Q: What does r²SCAN give for NOsPTh in P4/nmm (spin-restricted)?
A: The ρ is 11.21 g/cm3, the cohesive energy (E_coh) is 6.90 eV/atom and the density of states at the Fermi level is 0.197 per eV per atom.

Q: What does r2SCAN+rVV10 give for F3RbV in P63/mmc?
A: The ρ is 4.32 g/cm3, the decomposition energy (negative if stable) is 33 meV per atom and the cohesive energy (E_coh) is 4.79 eV/atom.

Task: estimate the r²SCAN result for Zr2AuAl6 in Cmmm (no spin).
Answer: ρ 5.53 g/cm3, cohesive energy (E_coh) 4.44 eV/atom and density of states at the Fermi level 0.42 per eV per atom

Task: estimate the r2SCAN+rVV10 result for Rb4S3 in Pmmm.
Answer: ρ 2.64 g/cm3, decomposition energy (negative if stable) 87 meV per atom and cohesive energy (E_coh) 2.86 eV/atom

Q: What does r2SCAN+rVV10 give for Cl6MnRb2 in Fm-3m?
A: The ρ is 3.15 g/cm3, the decomposition energy (negative if stable) is -85 meV per atom and the cohesive energy (E_coh) is 3.27 eV/atom.

Task: estimate the r²SCAN result for alpha-Cl3CsPb.
Answer: ρ 4.06 g/cm3 and cohesive energy (E_coh) 3.25 eV/atom
When it is measured, the density is 4.168 g/cm³ (cubic perovskite, 323 K, X-ray density).

Q: What does r²SCAN give for LiScAuSi2 in I-4m2?
A: The ρ is 6.29 g/cm3, the decomposition energy (negative if stable) is 12 meV per atom, the cohesive energy (E_coh) is 4.27 eV/atom and the density of states at the Fermi level is 0.21 per eV per atom.

Q: What does PBE give for Be3Cu in P3m1?
A: The ρ is 4.27 g/cm3, the decomposition energy (negative if stable) is 39 meV per atom, the cohesive energy (E_coh) is 3.75 eV/atom and the density of states at the Fermi level is 0.22 per eV per atom.